With DFT (PBEsol), we obtain for Sn3SiO8 [R-3] (+0.8% biaxial strain in the (0001) plane) an average electron effective mass of 0.16 m₀.

With DFT (r2SCAN), we obtain for rock salt zirconium(III) nitride (uniaxial strain ε = +2% along [001]) a DOS at the Fermi level of 0.333 states/eV per atom, an average band velocity magnitude at EF of 10.18 10⁵ m/s, an E(ε) − E(0) of 7.052 meV atom⁻¹ and a uniaxial tensile stress (negative in compression) of 9.152 GPa.

With DFT (PBE), we obtain for a 2D slab of ordered In₀.₅Ga₀.₅Te a frequency of the lowest Γ-point optical mode (negative values denote imaginary frequencies) of 36.99 cm-1.

Calculations on Cr₂HfTiN₄ [P2/m] with DFT (PBEsol) (remark: doubtful: it includes the strain energy of another functional's geometry) yield a formation energy of -1.37 eV/atom.

With DFT (PBEsol), we obtain for Ga₆AlAs₆Sb [Cm] (under 2 GPa) an a-axis length of 13.36 Å, a lattice constant b of 4.033 Å, a c of 12.09 Å, a ρ of 5.209 g/cm^3, a mean nearest-neighbor separation of 2.451 Å and a minimum first-shell coordination distance d_min of Al of 2.430 Å.

Calculations on NdCoB₂ [Pmn2₁] with PET-OMat-S (machine-learned potential) yield a cell volume per atom of 13.0 Å³ per atom.

With WC, we obtain for CuInW₂O₈ [P2] (uniaxial strain ε = +1% along [001]) a calculated band gap Eg of 0.62 eV.

Calculations on Mo₄SSeTe₆ [P3m1] with DFT-LDA (remark: doubtful: the gap is so narrow that the bands may be crossed or inverted) yield a calculated band gap Eg of 0.10 eV.